Computed values

| Compound | Case | Method | Remark | net number of unpaired electrons at 0.4 Å | net number of unpaired electrons at 0.45 Å | net number of unpaired electrons at 1.4 Å | net number of unpaired electrons at 2 Å |
|---|---|---|---|---|---|---|---|
| pair of neutral Mo and Sn atoms in vacuum | spin treatment: unrestricted, state: lowest found | scalar-relativistic MP2 | unlike r2SCAN's | 0.00 | 0.00 | 0.00 | 2 |